Computed values

formula & system & method & isotropic ¹³C hyperfine coupling a [MHz] & axial ¹³C hyperfine coupling b (A∥ = a + 2b) [MHz] & net spin on the atom (in its Voronoi cell) [electrons] & net s spin on the atom (in its PAW sphere) [electrons] & net p spin on the atom (in its PAW sphere) [electrons] \\
\hline
4H-silicon carbide & silicon-site mercury (Hg$_{Si}$), 4H polytype, charge -1, spin 1/2, on the hexagonal site of Si, about C1 symmetry, nucleus: C with 4 Si at 1.88 to 1.89 Å, 2.87 Å from the atom with the most spin & HSE06 & 13.3 & 7.97 & 0.068 & 0.003 & 0.043 \\
cubic diamond (carbon) & vanadium on a lattice site, charge 0, spin 1/2, about D2d symmetry, nucleus: C with 3 C at 1.50 to 1.51 Å and 1 V at 1.81 Å, 1.81 Å from the atom with the most spin, mean of 4 alike & HSE06 & -16.9 & -0.62 & -0.005 & -0.003 & -0.021 \\